Sc4Ir7Si6 in Im-3m, neutral He interstitial, 34-atom cell, from the pure elements; r2SCAN; formation energy: 2.6 eV
Mg6As2BiSb in Fmm2, neutral V_As center, pure-element reservoirs, 30-atom supercell; PBE+D3(BJ) (remark: doubtful: it includes the strain energy of another functional's geometry); formation energy: 2.9 eV
M'-YTaO4 in P2/c, neutral Y vacancy, 24-atom cell, from the pure elements; PET-OMat-S (machine-learned potential); formation energy: 14.1 eV
Cu2AlGaSe4 in I-4, neutral Ga-on-Al antisite, 40-atom cell, from the pure elements; LDA (remark: doubtful: it includes the strain energy of another functional's geometry); formation energy: 0.6 eV